HSE06-D3(BJ)//r²SCAN+rVV10 run on α-cristobalite SiO2(101) with 4.9 single silanols per nm², reaction B-O-H* + AlMe3 → B-O-AlMe2* + CH4 (next cycle's ligand exchange; following O-H* + BCl3 → O-BCl2* + HCl and then O-BCl2* + H2O → O-BCl(OH)* + HCl and then O-BCl(OH)* + H2O → O-B(OH)2* + HCl; the grafted B is bonded to one O of the surface), 1.63 nm² cell finished: theoretical electronic gap of the thin slab model with its surface states prior to the reaction step = 7.70 eV, E_HOMO (slab, vs. vacuum, before reaction) = -8.98 eV, lowest unoccupied energy level of the starting slab with respect to vacuum = -1.28 eV, theoretical thin-slab Eg at the TS including surface states = 5.61 eV
HSE06-D3(BJ)//r²SCAN+rVV10 run on GaN(10-10) passivated with a single NH2 on every outermost Ga and a single H on every outermost N, etch step *Ga + *NH2 + HI(g) → *Ga-I + NH3(g) (HI turning NH2 into NH3), 0.99 nm² cell finished: theoretical thin-slab bandgap (before the etch step, surface states included) = 3.57 eV, HOMO level of the slab before the etch step (E_vac = 0) = -5.73 eV, pre-reaction lowest unoccupied energy level of the slab with respect to vacuum = -2.15 eV, theoretical electronic gap of the thin product slab (surface states included, no gas-phase products present) = 3.58 eV, E_HOMO − E_vac of the slab (after the step, any gaseous product desorbed) = -6.20 eV, slab LUMO energy vs. vacuum after reaction, with any gas-phase product removed = -2.62 eV
r²SCAN+rVV10 run on hydroxylated α-Al2O3(0001), with 15.3 bridging OH per nm², reaction O-AlMe(OiPr)* + O → O-Al(OiPr)(CH2)* + OH (hydrogen abstraction by a radical; following O-H* + AlMe2(OiPr) → O-AlMe(OiPr)* + CH4; the grafted Al is bonded to one O and one OH of the surface), 1.37 nm² cell finished: theoretical electronic gap of the thin slab model with its surface states prior to the reaction step = 4.86 eV, theoretical final-state band gap Eg of the thin slab (with surface states, without any gas-phase product) = 3.04 eV
r²SCAN+rVV10 run on clean GaP(110) surface, reaction As (adatom) + P (top layer) → As (top layer) + P (adatom) (incorporation of an adatom), 1.25 nm² cell (remark: its k-points omit Γ, so the gap may be too wide) finished: theoretical gap of the thin slab with its surface states (with As as an adatom) = 0.98 eV, theoretical gap of the thin slab with its surface states (with As in the top layer, and the P atom that it displaced as an adatom nearby) = 0.91 eV
HSE06-D3(BJ)//r²SCAN+rVV10 run on amorphous Si3N4 functionalized with NH2 (4.3/nm²) and NH (4.3/nm²), etch step (*N)2(*NH)Si(OH) + H2O(g) → (*N)(*NH)Si(OH)2 + *NH (H2O breaking the Si-N back bond (to *N), with a neighbouring group of the surface as the proton's relay), at the Si that starts bonded to O at 1.64, N at 1.71, N at 1.79 and N at 1.86 Å, whose 1.86 Å bond breaks, 1.16 nm² cell (remark: its edge-sharing tetrahedra may be unusually reactive; one patch of a glass that a learned potential made; one site of one small amorphous model; the surface is metastable, as it has a lower form) finished: theoretical band gap of the thin slab with adsorbed products, including surface states = 4.52 eV
HSE06-D3(BJ)//r²SCAN+rVV10 run on m-ZrO2(-111) with a fluorinated surface holding 18.0 F atoms per nm², etch step *ZrF4 + HCl(g) → *ZrF4-Cl + H (on 1 O), where Cl is shared with Zr (HCl splitting its H-Cl bond), at a site with one Zr that starts bonded to O at 1.97, O at 1.99, O at 2.24, F at 2.02, F at 2.07, F at 2.16 and F at 2.36 Å, 1.33 nm² cell (remark: the product is barely a minimum; the surface is metastable, as it has a lower form) finished: theoretical band gap of the thin slab with adsorbed products, including surface states = 4.77 eV
HSE06-D3(BJ)//r²SCAN+rVV10 run on β-Ga2O3(010) carrying OH groups at 5.8 per nm² terminal and 5.8 per nm² bridging, reaction O-H* + SiCl4 → O-SiCl3* + HCl (first ligand exchange), 1.37 nm² cell finished: theoretical electronic gap of the thin slab model with its surface states prior to the reaction step = 4.62 eV, E_HOMO (slab, vs. vacuum, before reaction) = -7.79 eV, lowest unoccupied energy level of the starting slab with respect to vacuum = -3.17 eV, theoretical final-state band gap Eg of the thin slab (with surface states, without any gas-phase product) = 4.65 eV, energy of the slab's highest occupied state with respect to vacuum after reaction and desorption of any gaseous byproduct = -8.34 eV, energy of the slab's lowest unoccupied state relative to the vacuum level after reaction and removal of any gas-phase product = -3.69 eV
r²SCAN+rVV10 run on (110) face of In0.5Ga0.5As with no preadsorbed species, etch step HF(g) → F (on 1 Ga) + H (on 1 As) (HF splitting its H-F bond, starting over Ga and As), 1.46 nm² cell (remark: its k-points omit Γ, so the gap may be too wide; the alloy is an ordered stand-in) finished: theoretical thin-slab bandgap (before the etch step, surface states included) = 1.63 eV, theoretical Eg of the thin slab at the TS, surface states included = 1.62 eV, theoretical band gap of the thin slab with adsorbed products, including surface states = 1.60 eV
HSE06-D3(BJ)//r²SCAN+rVV10 run on clean Si(001)-(2×1) surface, reaction B(CH3)3(g) → B(CH3)2* + CH3* (dissociative adsorption; the two halves go to the two atoms of one dimer) at whichever two nearby dimer atoms give the lowest path (bare Si and bare Si), 2.36 nm² cell (remark: its k-points omit Γ, so the gap may be too wide) finished: theoretical electronic gap of the thin slab model with its surface states prior to the reaction step = 0.94 eV, E_HOMO (slab, vs. vacuum, before reaction) = -5.49 eV, lowest unoccupied energy level of the starting slab with respect to vacuum = -4.55 eV, theoretical thin-slab Eg at the TS including surface states = 0.99 eV, theoretical thin-slab band gap including surface states with the products adsorbed = 1.00 eV
HSE06-D3(BJ)//r²SCAN+rVV10 run on amorphous Si2N2O with 1.7 NH2, 3.4 OH and 3.4 NH per nm², etch step (*N)(*O)2Si(NH2) + H2O(g) → (*N)(*O)Si(NH2)(OH) + *OH (H2O breaking the Si-O back bond), at the Si that starts bonded to O at 1.63, O at 1.64, N at 1.71 and N at 1.72 Å, whose 1.63 Å bond breaks, 1.18 nm² cell (remark: one patch of a glass that a learned potential made; one site of one small amorphous model; the surface is metastable, as it has a lower form) finished: theoretical thin-slab bandgap (before the etch step, surface states included) = 5.19 eV, HOMO level of the slab before the etch step (E_vac = 0) = -6.25 eV, pre-reaction lowest unoccupied energy level of the slab with respect to vacuum = -1.06 eV
HSE06-D3(BJ)//r²SCAN+rVV10 run on Ge(100)-(2×1):Br with one Br per dimer atom, etch step (*Ge)2(*GeBr)GeBr + H(g) → (*Ge)(*GeBr)GeHBr + *Ge• (H• breaking the Ge-Ge back bond), 1.28 nm² cell (remark: its k-points omit Γ, so the gap may be too wide) finished: theoretical thin-slab bandgap (before the etch step, surface states included) = 1.64 eV, HOMO level of the slab before the etch step (E_vac = 0) = -6.30 eV, pre-reaction lowest unoccupied energy level of the slab with respect to vacuum = -4.66 eV, theoretical band gap of the thin slab with adsorbed products, including surface states = 0.73 eV